First-principles data

amorphous indium-zinc oxide (5:1 In:Zn), In atom (bonded to 6 O at 2.05 to 2.38 Å), quenched, defect-free, sample ID 1; r2SCAN (remark: such values missed their lab check, which had only other elements; a learned potential made the glass); C_Q(¹¹⁵In) -278 MHz; electric field gradient asymmetry parameter 0.85
amorphous 4:1:1 indium-gallium-zinc oxide, In atom (bonded to 5 O; 3.55 Å from the defect) at interstitial H (charge -1; as a hydroxyl; nearest metals Zn at 2.5 Å, In at 2.8 Å, In at 2.8 Å, Ga at 3.0 Å and Ga at 3.1 Å); r2SCAN (remark: such values missed their lab check, which had only other elements; a learned potential made the glass; it may ionize in a larger cell; metals trap two of the electrons, and in HSE06 such forms are almost never as stable as charge +1); C_Q(¹¹⁵In) -234 MHz; electric field gradient asymmetry parameter 0.50
InGaZnO4 in the amorphous state, In atom (bonded to 5 O at 2.02 to 2.29 Å), quenched, defect-free, sample ID 2; r2SCAN (remark: such values missed their lab check, which had only other elements; a learned potential made the glass); C_Q(¹¹⁵In) 175 MHz; electric field gradient asymmetry parameter 0.74
amorphous 5:1:3 indium-gallium-zinc oxide, In atom (bonded to 6 O; 3.63 Å from the defect) at an O vacancy (charge 0; the missing O was bonded to 1 Ga and 2 Zn; nearest metals Ga at 1.6 Å, Zn at 1.7 Å, Zn at 1.7 Å, Zn at 3.0 Å and Zn at 3.2 Å); LAK on r2SCAN geometries (remark: such values missed their lab check, which had only other elements; a learned potential made the glass); C_Q(¹¹⁵In) 244 MHz
amorphous In-Ga-Zn oxide (In:Ga:Zn = 2:1:1), In atom (bonded to 4 O at 1.99 to 2.17 Å), defect-free, quenched sample 5; HSE06 on r2SCAN geometries (remark: such values missed their lab check, which had only other elements; a learned potential made the glass); C_Q(¹¹⁵In) -299 MHz
amorphous In-Ga-Zn oxide (In:Ga:Zn = 3:1:2), In atom (bonded to 6 O at 2.11 to 2.29 Å), defect-free, quenched sample 6; r2SCAN with semicore states (remark: such values missed their lab check, which had only other elements; a learned potential made the glass); C_Q(¹¹⁵In) -191 MHz
amorphous indium-gallium oxide (1:1 In:Ga), In atom (bonded to 4 O; 3.87 Å from the defect) at an O vacancy holding one H (charge +1; as H on metal; the missing O was bonded to 2 In and 1 Ga; nearest metals In at 1.8 Å, In at 2.0 Å, Ga at 2.8 Å, In at 3.6 Å and Ga at 3.7 Å); r2SCAN (remark: such values missed their lab check, which had only other elements; a learned potential made the glass; includes a lasting rearrangement of the glass; the sign means little, as η is near 1); C_Q(¹¹⁵In) -285 MHz; electric field gradient asymmetry parameter 0.95
amorphous In2O3, In atom (neighbours O at 2.02, 2.04, 2.08 and 2.14 Å; nearest metal In at 3.33 Å; 2.19 Å from the defect) at an O vacancy (charge +2; the missing O was bonded to 4 In; nearest metals In at 2.1 Å, In at 2.2 Å, In at 2.9 Å, In at 3.0 Å and In at 3.9 Å); HSE06 on r2SCAN geometries (remark: such values missed their lab check, which had only other elements; a learned potential made the glass); C_Q(¹¹⁵In) 319 MHz; electric field gradient asymmetry parameter 0.60
amorphous In-Zn oxide (In:Zn = 1:1), In atom (bonded to 6 O; 3.93 Å from the defect) at interstitial H (charge +1; as a hydroxyl; nearest metals Zn at 2.4 Å, Zn at 2.6 Å, In at 2.6 Å, In at 2.8 Å and In at 3.0 Å); LAK on r2SCAN geometries (remark: such values missed their lab check, which had only other elements; a learned potential made the glass); C_Q(¹¹⁵In) -242 MHz
amorphous indium-gallium oxide (3:1 In:Ga), In atom (bonded to 6 O; 3.80 Å from the defect) at an O vacancy holding one H (charge +1; as H on metal; the missing O was bonded to 4 In; nearest metals In at 2.1 Å, In at 2.2 Å, In at 2.3 Å, In at 3.0 Å and Ga at 3.3 Å); HSE06 on r2SCAN geometries (remark: such values missed their lab check, which had only other elements; a learned potential made the glass); C_Q(¹¹⁵In) 300 MHz
amorphous 3:1:1 indium-gallium-zinc oxide, In atom (bonded to 6 O at 2.15 to 2.32 Å), quenched, defect-free, sample ID 3; r2SCAN (remark: such values missed their lab check, which had only other elements; a learned potential made the glass); C_Q(¹¹⁵In) -142 MHz; electric field gradient asymmetry parameter 0.45
amorphous 2:1:2 indium-gallium-zinc oxide, In atom (bonded to 5 O; to 6 O without the defect; 2.56 Å from the defect) at an O vacancy (charge 0; the missing O was bonded to 2 In, 1 Ga and 1 Zn; nearest metals Zn at 1.5 Å, In at 1.9 Å, Ga at 2.5 Å, In at 2.6 Å and Zn at 3.1 Å); LAK on r2SCAN geometries (remark: such values missed their lab check, which had only other elements; a learned potential made the glass); C_Q(¹¹⁵In) 162 MHz
amorphous 10:1:1 indium-gallium-zinc oxide, In atom (bonded to 6 O; 3.82 Å from the defect) at an O vacancy holding two H (charge 0; as two H on metals; the missing O was bonded to 3 In and 1 Zn; nearest metals In at 2.1 Å, In at 2.2 Å, Zn at 2.3 Å, In at 3.1 Å and In at 3.2 Å); r2SCAN (remark: such values missed their lab check, which had only other elements; a learned potential made the glass); C_Q(¹¹⁵In) -222 MHz; electric field gradient asymmetry parameter 0.86
amorphous 2:2:1 indium-gallium-zinc oxide, In atom (bonded to 6 O; 2.75 Å from the defect) at interstitial H (charge +1; as a hydroxyl; nearest metals In at 2.5 Å, In at 2.7 Å, In at 2.7 Å, In at 2.7 Å and Zn at 2.7 Å); HSE06 on r2SCAN geometries (remark: such values missed their lab check, which had only other elements; a learned potential made the glass; includes a lasting rearrangement of the glass); C_Q(¹¹⁵In) -236 MHz
amorphous In-Zn oxide (In:Zn = 1:2), In atom (bonded to 5 O at 2.09 to 2.23 Å), defect-free, quenched sample 2; r2SCAN (remark: such values missed their lab check, which had only other elements; a learned potential made the glass); C_Q(¹¹⁵In) 194 MHz; electric field gradient asymmetry parameter 0.63
amorphous indium-zinc oxide (1:3 In:Zn), In atom (bonded to 5 O; 2.50 Å from the defect) at an O vacancy holding two H (charge +2; as one H on metal and a hydroxyl; the missing O was bonded to 1 In and 3 Zn; nearest metals Zn at 1.9 Å, Zn at 1.9 Å, In at 2.4 Å, Zn at 2.5 Å and Zn at 3.0 Å); HSE06 on r2SCAN geometries (remark: such values missed their lab check, which had only other elements; a learned potential made the glass); C_Q(¹¹⁵In) 274 MHz